According to r2SCAN+rVV10, the (001) surface of orthorhombic Au2BaSiSe4 (#23) (terminated by Au over 2 Se) has an outer atoms move out from slab middle (Au) of 0.02 Å.

According to r2SCAN+rVV10, the (041) surface of orthorhombic neptunium iodide (NpI3) (#63) (terminated by I over I, I, Np and I) has an outer atoms move out from slab middle (I) of -0.34 Å.

According to r2SCAN+rVV10, the (110) surface of orthorhombic magnesium mercury selenide (Mg3HgSe4) (#31) (terminated by HgSe over MgSe) has an outer atoms move out from slab middle (Se) of 0.11 Å and an outer atoms move out from slab middle (Hg) of -0.54 Å.

At the DFT (r2SCAN) level, the (100) surface of Rh6Zn5Si (Immm) (ending in Rh6Zn5Si over Rh6Zn5Si) shows an outer atoms move out from slab middle (Rh) of -0.07 Å, an outer atoms move out from slab middle (Zn) of 0.07 Å and an outer atoms move out from slab middle (Si) of -0.16 Å.

According to DFT (r2SCAN), the (101) surface of tetragonal lanthanum magnesium germanide (LaMgGe) (#129) (terminated by La over Mg) has an outer atoms move out from slab middle (La) of -0.23 Å.

According to DFT (r2SCAN), the (100) surface of RuSn2 (I4/mcm) (ending in Sn over Ru) has an outer atoms move out from slab middle (Sn) of 0.05 Å.

According to r2SCAN+rVV10, the (100) surface of monoclinic TeSe2 (#5) (terminated by Se over Te) has an outer atoms move out from slab middle (Se) of 0.04 Å.

According to DFT (r2SCAN), the (100) surface of zinkosite (ZnSO4) (terminated by O over S and 3 O) has an outer atoms move out from slab middle (O) of -0.02 Å.